{"compound": "RbCrTeO6", "space_group": "P312, trigonal", "system": "at 15 GPa", "method": "GGA-PBEsol", "a-axis lattice constant [Å]": 5.060, "cell parameter along the c axis [Å]": 5.019, "crystal density [g/cm³]": 5.387, "avg. NN distance rNN [Å]": 1.924, "shortest Te–neighbor distance in the first coordination shell [Å]": 1.925, "maximum first-shell Te–neighbour separation r_max [Å]": 1.925}
{"compound": "C6H10Cl4N4Ni", "space_group": "P-1", "method": "r²SCAN+rVV10", "enthalpy of formation [eV/atom]": -0.28}